ordered Cd0.5Zn0.5Se [#156] was studied in Stillinger-Weber (force field), where its shear modulus (Hill average) equals 30.08 GPa, its Young's modulus (Hill average) equals 77.37 GPa, its elastic constant C11 equals 112.2 GPa, its elastic constant C12 equals 43.29 GPa, its elastic constant C13 equals 34.61 GPa and its elastic constant C33 equals 95.78 GPa.
Pb1 Si6 Sn1 [#160] was studied in PET-OMat-S (machine-learned potential), where its shear modulus (Hill average) equals 36.62 GPa, its Young's modulus (Hill average) equals 92.46 GPa, its elastic constant C11 equals 121.2 GPa, its elastic constant C12 equals 40.86 GPa, its elastic constant C13 equals 34.38 GPa and its elastic constant C33 equals 122.2 GPa.
Within PET-OMat-S (machine-learned potential), Gd1 Ir4 Sc1 [#216] is found to have a shear modulus (Hill average) of 76.60 GPa, a Young's modulus (Hill average) of 203.7 GPa, an elastic constant C11 of 275.8 GPa, an elastic constant C12 of 161.6 GPa and an elastic constant C44 of 93.26 GPa.
Al1 Co1 Cu1 [#156] was studied in PET-OMat-S (machine-learned potential), where its shear modulus (Hill average) equals 52.29 GPa, its Young's modulus (Hill average) equals 138.7 GPa, its elastic constant C11 equals 210.6 GPa, its elastic constant C12 equals 100.2 GPa, its elastic constant C13 equals 78.81 GPa and its elastic constant C33 equals 260.8 GPa.
Within Stillinger-Weber (force field), Cd4 Hg1 S6 Zn1 [#8] is found to have a shear modulus (Hill average) of 34.81 GPa, a Young's modulus (Hill average) of 88.37 GPa, a Poisson's ratio (Hill average) of 0.269, a longitudinal speed of sound in a polycrystal of 4.588 km/s, a transverse speed of sound in a polycrystal of 2.578 km/s and an elastic Debye temperature of 296.1 K.
Ag3 Co3 Fe2 [#47] was studied in MACE-MPA-0 (machine-learned potential), where its shear modulus (Hill average) equals 54.20 GPa and its Young's modulus (Hill average) equals 143.9 GPa.
Within LDA, ordered Li3OCl0.5Br0.5 [#123] is found to have a shear modulus (Hill average) of 44.63 GPa, a Young's modulus (Hill average) of 107.7 GPa, an elastic constant C11 of 110.1 GPa, an elastic constant C12 of 37.10 GPa and an elastic constant C13 of 36.37 GPa.
Within r2SCAN+D3(BJ), Be2 Bi1 I1 [#156] is found to have a shear modulus (Hill average) of 11.59 GPa, a Young's modulus (Hill average) of 30.24 GPa, an elastic constant C11 of 77.73 GPa, an elastic constant C12 of 47.83 GPa and an elastic constant C13 of 2.22 GPa.